Simulation summary

When IrS2 [Pnma, no. 62] (based on the r2SCAN crystal structure) is calculated with G0W0 from HSE06, the calculated least direct gap is 1.24 eV. When it is measured, the optical gap is 0.9 eV (orthorhombic, polycrystal, p-type).

When orthorhombic CaSnO3 is calculated with PBE0, the calculated least direct gap is 5.06 eV.